DFT results

At the DFT-PBEsol level, hexagonal HfOsSi (space group P-62m, No. 189) (+2.4% uniaxial strain along [11-20]) (remark: doubtful: the average over energy may be far from the value at the Fermi level itself, and can even change the other way) shows a mean density of states in a window of roughly ±0.2 eV centred on EF of 0.449 states/eV per atom.

According to DFT-PBE, orthorhombic GaAlO3 (space group Pmn2_1, No. 31) (+0.5% biaxial strain in the (001) plane) (remark: doubtful) has a hole effective mass (harmonic mean over directions) of 2.829 m_e.

At the DFT-HSE06 level, PbZnSe2 (space group P3m1) shows a calculated band gap of 0.00 eV.

At the PET-MAD-S 1.6 (machine-learned potential) level, trigonal Ba2MgF6 (space group P-3m1, No. 164) shows a C11 of 66.57 GPa, a C12 of 73.12 GPa, a C13 of 47.67 GPa, a C33 of 93.82 GPa and a C44 of 33.07 GPa.

At the DFT-r2SCAN level, a two-dimensional structure of ReMoSe4 shows an E_vac − EF of 4.42 eV.

At the DFT-PBEsol level, HfVN2 (space group P-6m2) shows a crystal density of 10.80 g cm⁻³, an average nearest-neighbor distance of 2.122 angstrom, a lattice parameter a of 2.935 angstrom, a lattice constant c of 5.306 angstrom and a ⟨d⟩ from the V site to its 6 NNs of 2.090 angstrom.

At the rigid-ion Morse (force field) level, rhombohedral zinc metastannate (space group R32, No. 155) shows a wavenumber of the lowest-lying optical phonon at the Brillouin zone centre (negative if imaginary) of 114.1 cm^-1.

According to DFT-PBE, Ag2CuSn (space group Pmm2) (+1% uniaxial strain along [001], other dimensions held) has a mean density of states in a window of roughly ±0.2 eV centred on EF of 0.278 states/eV per atom.

At the PBE0@PBE level, SnWO5 (space group Pm) (-1% biaxial strain in the (001) plane) shows a calculated band gap of 2.91 eV.

According to PET-MAD-S 1.6 (machine-learned potential), monoclinic SnSi5Ge6 (space group C2, No. 5) has a volume of 22.5 Å³/atom.

According to r²SCAN+rVV10, CaCu5-type LaNi5 (space group P6/mmm) has a mean density of states in a window of roughly ±0.2 eV centred on EF of 0.690 states/eV per atom, a spin polarization near the Fermi level of -55.51 % and a largest local spin magnetic moment μ_spin of 0.429 Bohr magnetons.

At the DFT-HSE06 level, Sb2Se3 (space group C2/m) (remark: doubtful: the step to a band edge, which was taken from another method's bands, may not hold here) shows a calculated minimum vertical band gap of 0.536 eV. As measured, Sb2Se3 (phase not stated) has a smallest direct gap of 1.17 eV (polycrystal, stoichiometric).

According to DFT-HSE06, LaYAl2O6 (space group R32) has a calculated band gap of 6.28 eV.

At the PET-OMat-S (machine-learned potential) level, Mg2CdZn3O6 (space group R3) shows a wavenumber of the lowest-lying optical phonon at the Brillouin zone centre (negative if imaginary) of 78.14 cm^-1.

At the DFT-PBE level, BaSrPd4Bi4 (space group C2/m) shows a ⟨d⟩ from the Bi site to its 5 NNs of 2.907 angstrom.

At the PET-OMat-S (machine-learned potential) level, trigonal ordered Al0.75Ga0.25N (space group P3m1, No. 156) shows a volume of 10.9 Å³/atom.